{"compound": "PtSi2P2", "space_group": "C2/c", "system": "(010) surface", "method": "r²SCAN", "WF [eV]": 5.23}
{"compound": "tetragonal Y2VO8As", "space_group": "I-4m2, #119", "method": "r²SCAN, harmonic", "r2SCAN wavenumber of the lowest Γ-point optical phonon (negative when imaginary) [cm^-1]": 91, "highest zone-centre mode frequency from r²SCAN, neglecting LO–TO splitting [cm^-1]": 912, "r2SCAN minimum phonon frequency ω_min over cell-doubling modes (< 0 if imaginary) [cm^-1]": 63, "r2SCAN most negative phonon frequency (0 if no imaginary modes) [cm^-1]": 0, "maximum phonon frequency (r2SCAN) [cm^-1]": 957, "first moment of the normalized r2SCAN phonon density of states [cm^-1]": 393}
{"compound": "rhombohedral ordered W0.5Mo0.5O3", "space_group": "R-3, #148", "method": "r²SCAN+U", "ρ [g/cm³]": 6.05, "E_compound − E_competing phases [meV atom⁻¹]": 69}
{"compound": "trigonal TiBiSbO6", "space_group": "P312, #149", "method": "r²SCAN+rVV10 with the gap of HSE06, with independent particles", "thin-film extinction coefficient (k) at λ = 193 nm": 1.20, "thin-film refractive index (n) at λ = 193 nm": 2.43}